{"formula": "Hf3ZrS7Se", "sg": "Cm", "case": "+1.2% axial strain in the [010] direction", "xc": "PBE+D3(BJ)", "longest distance from Zr to its first shell of neighbours [Å]": 2.687, "mean transverse strain [%]": -0.210}
{"formula": "Hf3ZrO8", "sg": "Pmm2", "case": "(100) biaxial strain, ε = +0.75%", "xc": "DFT (PBEsol)", "longest distance from Zr to its first shell of neighbours [Å]": 2.077, "strain normal to the (100) plane [%]": -0.585}
{"formula": "Zr3HfO8", "sg": "Amm2", "case": "-2% axial strain in the [100] direction", "xc": "DFT (PBE)", "longest distance from Zr to its first shell of neighbours [Å]": 2.091, "mean transverse strain [%]": 0.741}
{"formula": "Pb2ZrTiO6", "sg": "Pmm2", "xc": "DFT (PBEsol)", "longest distance from Zr to its first shell of neighbours [Å]": 2.311}
{"formula": "ZrNiSi2", "sg": "Pmn2_1", "case": "(100) biaxial strain, ε = +0.75%", "xc": "DFT (PBEsol)", "longest distance from Zr to its first shell of neighbours [Å]": 3.404, "strain normal to the (100) plane [%]": -0.628}
{"formula": "zirconium tetraiodide", "sg": "P2/c", "case": "-1.2% axial strain in the [100] direction", "xc": "PBE+D3(BJ)", "longest distance from Zr to its first shell of neighbours [Å]": 3.029, "mean transverse strain [%]": 0.339}
{"formula": "Zr3N2O3", "sg": "Cmcm", "case": "-1% axial strain in the [001] direction", "xc": "DFT (PBEsol)", "longest distance from Zr to its first shell of neighbours [Å]": 2.290, "mean transverse strain [%]": 0.242}
{"formula": "Zr2Br3Cl5", "sg": "P1", "xc": "PBE+D3(BJ)", "longest distance from Zr to its first shell of neighbours [Å]": 2.821}
{"formula": "HfZr2GeO8", "sg": "Amm2", "case": "at 1.5 GPa", "xc": "r2SCAN meta-GGA", "longest distance from Zr to its first shell of neighbours [Å]": 2.056, "change in volume [%]": -0.872}
{"formula": "Pb2ZrSnO6", "sg": "Pmm2", "case": "+1% biaxial strain in the (001) plane", "xc": "DFT (PBE)", "longest distance from Zr to its first shell of neighbours [Å]": 2.223, "strain normal to the (001) plane [%]": -0.910}
{"formula": "ZrSn3S6Te2", "sg": "Cm", "case": "(001) biaxial strain, ε = +3.6%", "xc": "DFT (PBE)", "longest distance from Zr to its first shell of neighbours [Å]": 2.598, "strain normal to the (001) plane [%]": -1.316}
{"formula": "Hf2ZrTiO8", "sg": "P-4m2", "case": "(001) biaxial strain, ε = +0.8%", "xc": "DFT-LDA", "remark": "doubtful", "longest distance from Zr to its first shell of neighbours [Å]": 2.145}
{"formula": "Co4HfZrSi4", "sg": "Cmmm", "case": "external pressure of 5 GPa", "xc": "DFT (PBE)", "longest distance from Zr to its first shell of neighbours [Å]": 3.031, "change in volume [%]": -2.477}
{"formula": "ZrCl4", "sg": "P2/c", "case": "+1.2% uniaxial strain along [100]", "xc": "PBE+D3(BJ)", "longest distance from Zr to its first shell of neighbours [Å]": 2.677, "mean transverse strain [%]": -0.338}
{"formula": "ZrS2", "sg": "Pca21", "xc": "DFT (PBEsol)", "longest distance from Zr to its first shell of neighbours [Å]": 2.677}
{"formula": "ZrSi2O6", "sg": "C2", "case": "+1.2% uniaxial strain along [010]", "xc": "DFT (PBEsol)", "longest distance from Zr to its first shell of neighbours [Å]": 1.950, "mean transverse strain [%]": 0.043}
{"formula": "lead zirconate", "sg": "Amm2", "case": "(001) biaxial strain, ε = +0.8%", "xc": "r2SCAN meta-GGA", "longest distance from Zr to its first shell of neighbours [Å]": 2.215, "strain normal to the (001) plane [%]": -0.730}
{"formula": "ZrPtSi4", "sg": "Amm2", "case": "external pressure of 3 GPa", "xc": "DFT (PBEsol)", "longest distance from Zr to its first shell of neighbours [Å]": 2.797, "change in volume [%]": -2.078}
{"formula": "zirconium titanate", "sg": "Cmmm", "xc": "DFT (PBEsol)", "longest distance from Zr to its first shell of neighbours [Å]": 2.104}
{"formula": "MnP-type ZrTe", "sg": "Pnma", "case": "+0.5% uniaxial strain along [100]", "xc": "DFT (PBE)", "longest distance from Zr to its first shell of neighbours [Å]": 3.249, "mean transverse strain [%]": -0.200}
{"formula": "ZrTi2SnS8", "sg": "C2/m", "case": "+1.5% axial strain in the [100] direction", "xc": "PBE+D3(BJ)", "longest distance from Zr to its first shell of neighbours [Å]": 2.568, "mean transverse strain [%]": -0.176}
{"formula": "Zr4Cu4HgGe", "sg": "Cmmm", "xc": "DFT (PBEsol)", "longest distance from Zr to its first shell of neighbours [Å]": 3.249}
{"formula": "β-ZrSi", "sg": "Cmcm", "case": "-0.75% biaxial strain in the (010) plane", "xc": "DFT (PBE)", "longest distance from Zr to its first shell of neighbours [Å]": 2.920, "strain normal to the (010) plane [%]": 0.302}
{"formula": "HfZrTiN3", "sg": "C2/m", "case": "+0.5% biaxial strain in the (001) plane", "xc": "r2SCAN meta-GGA", "longest distance from Zr to its first shell of neighbours [Å]": 2.294, "strain normal to the (001) plane [%]": -0.382}